Simulation summary

ClF$_{3}$ on α-cristobalite SiO$_{2}$(101) with 2.4 trimethylsiloxy and 2.4 OH groups per nm², intact molecule, surface coverage 0.61 nm^-2 | r2SCAN+rVV10 (remark: not checked against measurements; distant slab atoms move, so it may depend on the cell's size; one of several forms of this termination; at best metastable, as a reacted form is lower in r2SCAN+rVV10) | adsorption energy (negative if bound) -0.71 eV